Q: What does DFT (r2SCAN) give for Ti3PdO (I4/mcm)?
A: The E$_f$ is -1.4 eV per atom.

Task: estimate the r2SCAN+rVV10 result for HoY3O6 (Ia-3).
Answer: E$_f$ -3.9 eV per atom

Task: estimate the r2SCANh result for WBa$_{16}$Te$_7$O$_{40}$ (P$\bar{1}$, No. 2).
Answer: E$_f$ -2.3 eV per atom

Q: What does DFT (r2SCAN) give for TaReC (P4/nmm)?
A: The E$_f$ is -0.5 eV per atom.

Q: What does DFT (r2SCAN) give for Ti8C4O3 (C2/m)?
A: The E$_f$ is -1.7 eV per atom.

Task: estimate the r2SCAN+U result for MnO2 (Fd-3m).
Answer: E$_f$ -1.8 eV per atom
Experiment gives MnO2 (pyrolusite, β, P42/mnm) a formation enthalpy of -520.03 kJ/mol.

Task: estimate the r2SCAN+rVV10 result for KNa2Sb (Fm-3m).
Answer: E$_f$ -0.6 eV per atom

Task: estimate the DFT (r2SCAN) result for NiSmSi$_3$ (I4mm, No. 107).
Answer: E$_f$ -0.6 eV per atom

Task: estimate the DFT (r2SCAN) result for Cu7Ge (Pmmn).
Answer: E$_f$ 0.0 eV per atom

Q: What does r2SCAN+rVV10 give for beta-Sn (non-spin-polarized)?
A: The E$_f$ is 0.1 eV per atom.
Measurements on Sn (α, cubic, Fd-3m) find a formation enthalpy of -2 kJ/mol (relative to β-Sn).

Q: What does r2SCAN+rVV10 give for SnMgNa$_2$Te$_4$ (C2, No. 5)?
A: The E$_f$ is -0.8 eV per atom.

Q: What does DFT (r2SCAN) give for Sn$_{23}$Rh$_{36}$Zr (R3, No. 146)?
A: The E$_f$ is -0.4 eV per atom.

Task: estimate the B3LYP result for ordered PbZr$_{0.125}$Ti$_{1.875}$O$_6$ (Cm, No. 8).
Answer: E$_f$ -2.5 eV per atom

Q: What does r2SCAN+rVV10 give for ZrMgO$_3$ (R3c, No. 161)?
A: The E$_f$ is -3.5 eV per atom.

Q: What does r2SCAN+rVV10 give for VAgRb$_2$S$_4$ (Fddd, No. 70)?
A: The E$_f$ is -1.1 eV per atom.

Q: What does r2SCAN+rVV10 give for BiErTe$_3$ (R3m, No. 160)?
A: The E$_f$ is -0.9 eV per atom.

Task: estimate the DFT (r2SCAN) result for Al$_3$Mn (Cmcm, No. 63).
Answer: E$_f$ -0.1 eV per atom
When Al3Mn (phase not stated) is measured, the formation enthalpy is -15.3 kcal/mol (298 K).

Q: What does r2SCAN0 give for Ba15YbHf16O48 (Cm)?
A: The E$_f$ is -3.7 eV per atom.

Task: estimate the DFT (r2SCAN) result for Li2CaGd3Ru2O12 (P1).
Answer: E$_f$ -2.5 eV per atom

Q: What does DFT (r2SCAN) give for LaZr4N5 (I4/m)?
A: The E$_f$ is -1.7 eV per atom.

Task: estimate the DFT (r2SCAN) result for Sr2PdAl2 (Immm).
Answer: E$_f$ -0.5 eV per atom

Task: estimate the r2SCAN+rVV10 result for Tl2Cu2SnS4 (Ibam).
Answer: E$_f$ -0.4 eV per atom

Q: What does DFT (r2SCAN) give for RuCaO$_4$ (Pbcn, No. 60)?
A: The E$_f$ is -1.8 eV per atom.

Q: What does DFT (r2SCAN) give for MnF$_3$ (R$\bar{3}$c, No. 167)?
A: The E$_f$ is -2.8 eV per atom.
In the lab, MnF3 (C2/c) shows a formation enthalpy of -1071.1 kJ/mol (298 K).

Task: estimate the r2SCAN+rVV10 result for Ti$_6$HgN$_4$ (Cmcm, No. 63).
Answer: E$_f$ -1.5 eV per atom

Task: estimate the DFT (r2SCAN) result for SnN$_2$ (Pa$\bar{3}$, No. 205).
Answer: E$_f$ 0.3 eV per atom

Task: estimate the r2SCAN+rVV10 result for Ga$_3$CuSc$_2$ (Pmm2, No. 25).
Answer: E$_f$ -0.6 eV per atom

Task: estimate the DFT (r2SCAN) result for Y2Zr2O7 (Fd-3m).
Answer: E$_f$ -3.8 eV per atom
Experimentally, Y2Zr2O7 (Fm-3m) has a formation enthalpy of -985.18 kcal/mol (298 K).

Task: estimate the DFT (r2SCAN) result for rhombohedral Bi$_2$Se$_3$ (R$\bar{3}$m, No. 166).
Answer: E$_f$ -0.4 eV per atom
As measured, Bi2Se3 (R-3m) has a formation enthalpy of -140.2 kJ/mol (298 K).

Q: What does r2SCAN+rVV10 give for AgY$_2$Se (Cmcm, No. 63)?
A: The E$_f$ is -1.2 eV per atom.

Task: estimate the DFT (r2SCAN) result for Al$_7$Be$_8$CuSi$_8$N$_{24}$ (P1, No. 1).
Answer: E$_f$ -1.3 eV per atom

Task: estimate the DFT (LDA) result for Sc3MgC (Pm-3m).
Answer: E$_f$ -0.3 eV per atom